r²SCAN run on tetragonal Sc4NbRu5 (space group P4/mmm) finished: median phonon energy weighted by contribution to the resistivity at 77 K = 17 meV